First-principles data

rev-vdW-DF2 predicts that NH adsorbed on the Ru(10$\bar{1}$5) surface with 8.9 preadsorbed NH per nm² (slab area 1.35 × 10⁻¹⁴ cm² per cell) (remark: the layer rearranges into a higher form than its reference, and a lower one may exist) has a shortest N–Ru bond length between adsorbate and surface of 1.98 angstrom and a d(N–H) in the adsorbate of 1.03 angstrom.